Within PBE+D3(BJ), Ta$_{\mathrm{Nb}}$ in WNbS$_{2}$Se$_{2}$ (space group P$\bar{6}$m2) (1/4 substitution) is found to have a substitution energy of 0.15 eV.

C$_{\mathrm{P}}$ (site 2 of 5) in Al$_{4}$Ga$_{4}$P$_{5}$As$_{3}$ (space group Cm) (1/10 substitution) was studied in DFT-LDA (remark: doubtful: it includes the strain energy of another functional's geometry), where its substitution energy equals 2.75 eV.

Within r2SCAN meta-GGA, Li$_{\mathrm{Mg}}$ (site 2 of 2) in ordered Mg$_{0.4}$Zn$_{0.6}$S (space group R3m) (1/8 substitution) is found to have a substitution energy of 2.21 eV.

Br$_{\mathrm{Cl}}$ in a sheet of zirconium nitride chloride (1/8 substitution) was studied in DFT (PBE) (remark: doubtful: it includes the strain energy of another functional's geometry), where its substitution energy equals 0.36 eV.

Ga substituting for Sn in SnGe6Si (space group P3m1) (1 in 4) was studied in r²SCAN+rVV10 (remark: doubtful: it includes the strain energy of another functional's geometry), where its substitution energy equals -0.41 eV.

Li substituting for Cd in CdHg2S3 (space group P3m1) (1 in 4) was studied in SevenNet-l3i5 (machine-learned potential), where its substitution energy equals -0.58 eV.

S substituting for P (next to 4 Nb and 2 Ta) in TaNbP2 (space group Imm2) (1 in 18) was studied in r2SCAN meta-GGA (remark: doubtful), where its substitution energy equals -0.33 eV.

Within r2SCAN meta-GGA, Ga$_{\mathrm{Al}}$ in AlAu$_{2}$Mg (space group P6$_{3}$/mmc) (1/8 substitution) is found to have a substitution energy of 0.36 eV.

Within DFT (PBE), O$_{\mathrm{N}}$ in molybdenum mononitride (space group P3m1) (1/18 substitution) is found to have a substitution energy of -0.46 eV.

P$_{\mathrm{O}}$ in cuprite (copper(I) oxide) (1/8 substitution) was studied in DFT (PBEsol), where its substitution energy equals 2.41 eV.

W$_{\mathrm{Cr}}$ in Cr$_{2}$Rb$_{3}$Cl$_{9}$ (space group P6$_{3}$/mmc) (1/4 substitution) was studied in DFT (PBEsol) (remark: doubtful), where its substitution energy equals 1.84 eV.

Within PET-OMAD-S (machine-learned potential), Sn$_{\mathrm{Sb}}$ in ordered InSb$_{0.25}$As$_{0.75}$ (space group P$\bar{4}$3m) (1/4 substitution) is found to have a substitution energy of 0.78 eV.

In$_{\mathrm{Si}}$ (next to 1 Nb, 5 Si, 1 Ta and 3 Ti) in TiNbTaSi$_{6}$ (space group P2) (1/24 substitution) was studied in MACE-MPA-0 (machine-learned potential), where its substitution energy equals 2.14 eV.

S$_{\mathrm{N}}$ (site 3 of 4) in ordered Sc$_{0.5}$In$_{0.5}$N (space group P2/m) (1/12 substitution) was studied in r2SCAN meta-GGA, where its substitution energy equals 1.91 eV.

P$_{\mathrm{Ge}}$ in ordered Si$_{0.5}$Ge$_{0.25}$Sn$_{0.25}$ (space group P3m1) (1/9 substitution) was studied in PET-OMat-S (machine-learned potential), where its substitution energy equals -0.29 eV.

I$_{\mathrm{S}}$ in Janus PtSSe (space group P3m1) (1/9 substitution) was studied in optB88-vdW (remark: doubtful: it includes the strain energy of another functional's geometry), where its substitution energy equals 0.96 eV.